Relaxed structures from a DFT study of Ga on Al's site next to Zn on Al's site in AlN (P63mc)

They can include metastable forms, forms that only their symmetry keeps from distorting, and reference structures, such as a clean host or a free molecule. Many lattices were held, and may come from another functional. Learned potentials proposed many of the starting structures, and made any amorphous part.

A supercell with the defect (78 Al, 1 Ga, 80 N and 1 Zn atoms, charge +1, net moment 2 μB), relaxed in HSE06:
160
Lattice="-12.4285 0 0 6.2142 -5.3817 9.9579 -1.5536 13.4542 0" pbc="T T T"
Al -12.458 1.835 0.007
Al -9.309 1.821 0.005
Al -6.216 1.795 0
Al -3.12 1.809 0.002
Al -7.761 4.49 0.003
Al -4.664 4.486 0.002
Al -1.564 4.496 0.001
Al -12.424 7.159 0
Al -9.312 7.16 0.001
Al -6.211 7.176 0.003
Al -3.111 7.166 0.003
Al -10.856 9.816 0.007
Al -1.541 9.796 0.032
Al -7.761 9.857 0
Al -4.657 9.865 0.005
Al -9.293 12.561 0.01
Al -6.215 12.566 0.004
Al -3.153 12.607 0.036
N -7.761 -0.899 1.9
N -4.659 -0.896 1.899
N -1.562 -0.888 1.914
N -9.319 1.799 1.9
N -6.216 1.789 1.898
N -3.11 1.795 1.901
N -0.011 1.806 1.903
N -10.877 4.482 1.899
N -7.764 4.485 1.904
N -4.661 4.483 1.901
N -1.559 4.489 1.901
N -9.317 7.167 1.904
N -6.211 7.176 1.905
N -3.108 7.173 1.901
N 0 7.172 1.901
N -10.87 9.85 1.901
N -7.765 9.866 1.899
N -4.656 9.87 1.903
N -1.552 9.852 1.913
N -10.875 -0.898 2.045
Al -7.766 0.899 2.493
Al -4.662 0.899 2.492
Al -1.56 0.91 2.504
Al -10.881 0.96 2.498
Al -9.32 3.598 2.488
Al -6.212 3.584 2.485
Al -3.109 3.59 2.491
Al -0.006 3.603 2.494
Al -10.874 6.275 2.487
Al -7.762 6.277 2.492
Al -4.66 6.275 2.489
Al -1.554 6.278 2.492
Al -9.31 8.958 2.488
Al -6.212 8.97 2.489
Al -3.115 8.958 2.499
Al 0.006 8.957 2.503
Al -10.824 11.624 2.498
Al -1.604 11.63 2.504
Al -7.758 11.658 2.491
Al -4.671 11.66 2.5
N -9.324 -1.794 4.389
N -6.215 -1.79 4.387
N -3.107 -1.792 4.394
N -0.001 -1.795 4.393
N -7.769 0.897 4.389
N -4.66 0.896 4.39
N -1.553 0.9 4.396
N 1.55 0.897 4.39
N -9.324 3.586 4.385
N -6.211 3.581 4.383
N -3.104 3.586 4.39
N 0 3.59 4.392
N -7.764 6.28 4.4
N -4.656 6.276 4.391
N -1.552 6.278 4.392
N 1.551 6.277 4.387
N -9.323 8.975 4.384
N -6.213 8.976 4.39
N -3.108 8.969 4.396
N 0 8.967 4.397
Al -7.764 -0.892 4.98
Al -4.661 -0.895 4.982
Al -1.559 -0.891 4.986
Al 1.552 -0.896 4.983
Al -9.317 1.795 4.98
Al -6.212 1.79 4.978
Al -3.11 1.794 4.982
Al -0.007 1.8 4.985
Al -7.764 4.473 4.959
Al -4.659 4.477 4.97
Al -1.554 4.484 4.981
Al 1.554 4.485 4.978
Al -9.328 7.18 4.96
Al -6.204 7.181 4.963
Al -3.104 7.172 4.977
Al 0 7.171 4.981
Al -7.771 9.871 4.972
Al -4.66 9.87 4.98
Al -1.553 9.858 4.987
Al 1.552 9.861 4.983
N -6.225 -3.581 6.871
N -3.102 -3.581 6.88
N -0.003 -3.588 6.883
N 3.099 -3.58 6.879
N -7.774 -0.897 6.876
N -4.661 -0.901 6.88
N -1.551 -0.897 6.881
N 1.549 -0.897 6.877
N -6.212 1.781 6.878
N -3.105 1.787 6.88
N 0.002 1.795 6.881
N 3.103 1.787 6.877
N -7.763 4.431 6.858
N -4.658 4.47 6.872
N -1.551 4.482 6.882
N 1.558 4.486 6.881
N -9.361 7.205 6.86
N -6.168 7.203 6.876
N -3.099 7.174 6.882
N -0.002 7.176 6.881
Ga -7.766 6.276 7.412
Al -4.639 6.257 7.443
Al -6.22 9.002 7.449
Al -6.219 -1.785 7.467
Al -3.105 -1.787 7.47
Al -0.001 -1.794 7.472
Al 3.102 -1.788 7.469
Al -7.769 0.896 7.467
Al -4.657 0.892 7.469
Al -1.55 0.897 7.47
Al 1.551 0.895 7.47
Al -6.204 3.568 7.464
Al -3.1 3.578 7.467
Al 0.003 3.588 7.469
Al 3.101 3.577 7.464
Al -1.548 6.274 7.465
Al 1.545 6.278 7.462
Al -3.109 8.969 7.468
Al -0.003 8.97 7.468
Al 3.098 8.988 7.465
N -1.562 -4.489 9.372
N 1.551 -4.484 9.369
N 4.652 -4.469 9.37
N -4.687 -4.367 9.352
N -6.228 -1.768 9.366
N -3.102 -1.779 9.369
N 0 -1.796 9.371
N 3.102 -1.786 9.368
N -4.656 0.896 9.369
N -1.544 0.895 9.37
N 1.553 0.897 9.37
N 4.657 0.903 9.367
N -6.206 3.575 9.368
N -3.09 3.566 9.369
N 0.01 3.589 9.371
N 3.108 3.585 9.368
N -4.577 6.196 9.351
N 4.545 6.208 9.383
N -1.54 6.272 9.367
N 1.559 6.279 9.367
Zn -6.112 7.244 9.86
Al -4.664 -0.894 9.956
